crystal; space group; system; functional; remark; result
gaseous TiI⁻; -; triplet, anion of: titanium monoiodide; ωB97X-D3(BJ); -; "Hirshfeld atomic charge of Ti -0.54 e; Hirshfeld atomic charge of I -0.46 e; Hirshfeld spin density on Ti 1.97; Hirshfeld spin density on I 0.03"
amorphous InGaZnO4 with 0.9 HF nm⁻² adsorbed on the clean surface; -; 1.16 nm² slab cell; r2SCAN+rVV10; one patch of a glass that a learned potential made; "mean Bader charge before modification of surface O bonded to 1 H of the added atoms -1.19 e; mean QTAIM (Bader) atomic charge of surface O in the modified surface, 1 added H attached -1.23 e; mean length of the intact back bonds to Ga, In before the modification (surface O bonded to 1 H of the added atoms) 1.888 Å; mean length of the intact back bonds to Ga, In after the modification (surface O bonded to 1 H of the added atoms) 2.033 Å"
XeF2 on clean TiN(100); -; coverage 0.86 per nm², reacted: split into Xe (on Ti) and 2 × F (on Ti), 2 Xe-F bonds opened; r2SCAN+rVV10; -; nonlocal dispersion component of E_ads -0.25 eV
cleavage of fluorine from surface-bound SiF2, with SiF and F both staying adsorbed, on Mo3Si(110) terminated by silicon; -; -; r2SCAN+rVV10//rev-vdW-DF2; the same calculation in rev-vdW-DF2 missed its lab check; "E_a from the adsorbed reactant 0.65 eV; E_TS relative to the gas-phase reactant -1.66 eV"
bare a-HfO2 slab; -; ligand transfer O* + SF4 → O-SF3* + F*, which hands F to a top Hf atom (originally bonded to 5 O), 1.19 nm² slab cell; HSE06-D3(BJ)//r2SCAN+rVV10; "not checked against measurements; one patch of a glass that a learned potential made"; energy of reaction, separated reactants to product -2.74 eV
clean (100) surface of silicon with p(2×2) ordering of buckled dimers; -; O atom (bonded to N) of intact adsorbed N2O, areal coverage of 0.85 per square nanometer; r2SCAN ΔSCF on r2SCAN+rVV10 geometries; "at best metastable, as a reacted form is lower; less sure, as electrons probably drifted into a level that the hole pulls down"; O 1s core-level binding energy (CLBE, from the surface's pre-adsorption vacuum level, aligned to one measured peak) 535.85 eV
gas-phase reaction Sn(NEtMe)4 + H2S → Sn(NEtMe)3(SH) + HNEtMe; -; -; transition-state theory on r2SCAN-D4//PBE0-D3(BJ); "not checked against measurements; the reactants first form a complex; the barrier from the reactants' complex may be much higher"; "log10 of the pseudo-first-order rate constant in s⁻¹ at 100 Pa of co-reactant and 200 °C 3.9; log10 of the pseudo-first-order rate constant in s⁻¹ at 100 Pa of co-reactant and 300 °C 3.5; log10 of the pseudo-first-order rate constant in s⁻¹ at 100 Pa of co-reactant and 400 °C 3.3"
cyclo[CH(CH2CH3)CH2CH2CH2CH2] adsorbed on Al-terminated RuAl(100); -; -; rev-vdW-DF2; -; "ZPE change on adsorption -0.03 eV; adsorbate net charge from Bader charge analysis -0.14 e; work function change upon adsorption at one adsorbate per 1.07 nm² -0.29 eV; highest harmonic vibrational frequency of the adsorbate 3005 cm^-1"
wurtzite AlN with Ca on 12.5% of the cation sites and Zr on 12.5% of the cation sites; -; stress-free, one quasi-random Al36Ca6Zr6N48 cell, lowest unconstrained path found for polarization reversal in 48 formula units; HSE06 on r2SCAN+rVV10 geometries; not checked against measurements; polarization reversal barrier 50.4 meV per formula unit
otherwise clean silicon (001)-(2×1) surface; -; reaction Br* + H* → HBr(g) (recombinative desorption) at neighbouring atoms of two dimers in one row (Si-Br and Ge-H), in-plane supercell area 2.36 nm²; r2SCAN+rVV10; "this method missed its lab check on barriers; a state with two lone dangling bonds may have a lower, spin-polarized form; no saddle was found"; energy barrier 2.42 eV
hydroxylated m-ZrO2(-111) with 4.5 bridging OH/nm²; -; band of the antisymmetric C-H stretch of CH3 bonded to Si (6 modes per cell) at the reacting site after the step O-H* + SiMe3(NMe2) → O-SiMe3* + HNMe2, 1.3 nm² per periodic cell; rev-vdW-DF2; "such values missed their lab check in r2SCAN+rVV10; the product may have lower forms"; intensity-weighted band center in the harmonic approximation 3004 cm^-1
gaseous SnCl4(NMe3)⁺; -; doublet, in loosely held pieces, cation of: tetrachloro(trimethylamine)tin; ωB97X-D3(BJ); -; "Hirshfeld atomic charge of Sn 0.58 e; minimum Hirshfeld charge on a single Cl atom -0.13 e; most positive Hirshfeld charge on a single Cl atom -0.07 e; Hirshfeld spin density on Sn 0.00; Hirshfeld spin population on each Cl atom 0.00"
AlN(0001) with 75% of the surface Al atoms bearing NH2 and 25% bearing NH3; -; reaction N-H* + Ru(EtCp)2 → N-Ru(EtCp)* + EtCpH (Ru(EtCp)2 = bis(ethylcyclopentadienyl)ruthenium), in-plane cell area 1.00 nm²; r2SCAN+rVV10; "not checked against measurements; the polar slab has an unscreened field"; reaction energy including product desorption, relative to the separated reactants 1.00 eV
conversion of HCl and Ga(OH)2(NH2)(H2O) to NH3 and GaCl(OH)2(H2O) in an aqueous medium; -; undissociated solutes at 1 mol L⁻¹ in pure water, no explicit solvent molecules; ωB97M-V/SMD//B3LYP-D4; checked against only a few measurements; "change in Gibbs energy on reaction at 25 °C -24.9 kJ/mol; ΔE_elec of reaction -28.1 kJ/mol"
wz-ZnO with a cation-site Mg concentration of 16.7%; -; (0001) film, +3% biaxial strain, one Zn40Mg8O48 SQS, single-domain; DFT-PBEsol; not checked against measurements; "elastic stiffness C11 189 GPa; elastic stiffness C12 104 GPa; elastic stiffness C13 98 GPa; elastic stiffness C33 140 GPa; elastic stiffness C44 45 GPa"
amorphous Ta2O5 surface with an OH density of 4.7 nm⁻²; -; reaction O-H* + Ru(EtCp)(NC4H4) → O-Ru(EtCp)* + pyrrole (Ru(EtCp)(NC4H4) = (ethylcyclopentadienyl)(pyrrolyl)ruthenium), at a gas pressure of 10 Pa, in a 1.27 nm² simulation cell; transition-state theory on optB88-vdW//r2SCAN+rVV10; "r2SCAN+rVV10 missed its lab check on sticking probabilities; a lower path may exist; one patch of a glass that a learned potential made; the slab has a lower form"; "log10 of the net turnover frequency in s⁻¹ at 150 °C, neglecting competing reactions -4.1; log10 of the net turnover frequency in s⁻¹ at 250 °C, neglecting competing reactions 0.0; log10 of the net turnover frequency in s⁻¹ at 350 °C, neglecting competing reactions 2.7; log10 of the net turnover frequency in s⁻¹ at 450 °C, neglecting competing reactions 3.6"
gaseous MoF2; -; name: molybdenum difluoride; ωB97M-V//ωB97X-D3(BJ); -; ΔE_relax (cation, neutral geometry → cation geometry) -0.18 eV
gas-phase ion-pair formation e⁻ + SnCl4(PMe3) → SnCl3(PMe3)⁺ + Cl⁻ + e⁻; -; -; PBE0-D3(BJ)//ωB97X-D3(BJ); not checked against measurements; minimum energy thermochemically required for the reaction at 0 K 6.04 eV
hafnium zirconium oxide HfZrO4; P21; Sb_Hf defect, alloy with an ordered atomic arrangement; G0W0 from r2SCAN + r2SCAN relaxation energies; "the host's gap may be too narrow; not converged with the cell's size; not checked against measurements"; ε(1+/1-) − E_v 3.24 eV
TiF(OH)2⁺ formation via neutral loss of OH from TiF(OH)3⁺ in the gas phase; -; -; ωB97M-V//ωB97X-D3(BJ); not checked against measurements; reaction energy for dissociation at 0 K 1.57 eV
a 5-layer stack of BN in Ab Ca Bc Ca Ab stacking; -; sites lettered from the bottom, anions in capitals; rev-vdW-DF2; not checked against measurements; "site-averaged electrostatic potential difference φ_2 − φ_1 (layers indexed bottom to top) -108.2 mV; site-averaged electrostatic potential difference φ_3 − φ_2 (layers indexed bottom to top) -135.0 mV; site-averaged electrostatic potential difference φ_4 − φ_3 (layers indexed bottom to top) 135.0 mV; site-averaged electrostatic potential difference φ_5 − φ_4 (layers indexed bottom to top) 108.2 mV"
disordered RuO2 layer on Ru(0001), with 3.8 OH per nm² (a model of ruthenium's native oxide); -; "reaction [C2H3O2]* + HfCl4 → Cl* + [C2H3O2]HfCl3* at a full inhibitor layer of acetic acid (bound by AcOH + OH* → C2H3O2* + H2O; 3.8 per nm²), less one molecule per cell,, in-plane cell area 1.57 nm²"; r2SCAN+rVV10; "not checked against measurements; one patch of a glass that a learned potential made; the reference layer relaxed to a lower form"; "transition-state energy relative to the separated reactants -1.30 eV; energy barrier with respect to the adsorbed state 0.56 eV; reaction energy from the separated reactants to the adsorbed products -1.75 eV"
amorphous Si-O-C network in which 9% of the atoms are C and none are H (model stoichiometry Si42C10O64); -; one N2 molecule, most favorable site in one cell, center to nearest glass atom 3.27 Å before insertion, shortest contact after insertion 3.07 Å for N–O; rev-vdW-DF2 on r2SCAN+rVV10 geometries; "not checked against measurements; the glass is a bond-switching model; for the intact gas, which may also react with the glass"; incorporation energy E_inc (free-gas reference, negative means bound) -0.28 eV
SiH3N(C(CH3)(NCH3))(CH3)_ad → SiH2N(C(CH3)(NCH3))(CH3)_ad + H_ad on NiSi2(111) (Si termination); -; -; RPBE//rev-vdW-DF2; it probably has a faster way to split; E_TS relative to the gas-phase reactant 0.52 eV
monoclinic ZrO2, space group P21/c, doped with strontium (3.12% of cation sites) and containing 1.56% compensating oxygen vacancies; -; polar-phase (001) in-plane lattice, ε_∥ = -3%, this phase in its lowest-energy epitaxial orientation, single quasirandom Zr31SrO63 supercell; HSE06 on r2SCAN+rVV10 geometries; not checked against measurements; energy above the polar Pca2_1 film -34.5 meV per formula unit
α-Ga2O3; -; Y_Ga defect, neutral charge state, isotropic average; HSE06 (partly with r2SCAN force constants) + T-matrix and Boltzmann transport; the same calculation in r2SCAN missed its lab check; critical defect concentration for a 10% drop in κ_L at 300 K 9.7e+19 cm^-3
dissociative (e,2e) reaction of gas-phase LuI3 leading to neutral LuI2 and the I⁺ ion; -; -; PBE0-D3(BJ)//ωB97X-D3(BJ); "not checked against measurements; includes a large, rough spin-orbit shift"; minimum energy thermochemically required for the reaction at 0 K 14.12 eV
gaseous Hf(NMe2)3; -; -; ωB97M-V//PBE0-D3(BJ); -; ground-state multiplicity 2
tetragonal P42/nmc ZrO2 with Ca substituting 3.12% of the cation sites and charge-compensating vacancies on 1.56% of the O sites; -; polar-phase (001) in-plane lattice, ε_∥ = -3%, this phase in its lowest-energy epitaxial orientation, single quasirandom Zr31CaO63 supercell; DFT-PBEsol; not checked against measurements; "minimum pseudocubic lattice parameter 4.903 Å; intermediate pseudocubic lattice parameter 5.101 Å; longest cell edge in the pseudocubic setting 5.215 Å"
gas-phase EI fragmentation pathway MoF(NH2) + e⁻ → [MoF]⁺ + NH2 + 2e⁻; -; -; ωB97M-V//ωB97X-D3(BJ); not checked against measurements; minimum energy thermochemically required for the reaction at 0 K 11.34 eV
substitutional Ge on one Si site 1.9 Å below the Si-terminated PtSi(011) surface; -; b < a < c setting; rev-vdW-DF2; -; "height of the germanium atom over the uppermost atoms of the pristine surface -1.88 Å; distance of Ge from the ideal lattice position 0.03 Å; shortest Ge–Pt distance 2.50 Å; shortest Ge–Si distance 2.80 Å; Bader charge on Ge 0.55 e; largest atomic displacement in the host lattice 0.10 Å"
adsorbed HfBr4 on bare Mo(110); -; non-dissociative adsorption, θ = 0.89 nm⁻²; vdW-DF2; partly dissociated, with a bond stretched by over 18%; length of the shortest adsorbate-to-surface Hf-Mo bond 2.83 Å